compound, space group, method, formation energy [eV per atom]
Sc2MgGe2, P4/mbm, r²SCAN, -0.77
SiTe, Cmc21, rev-vdW-DF2, 0.03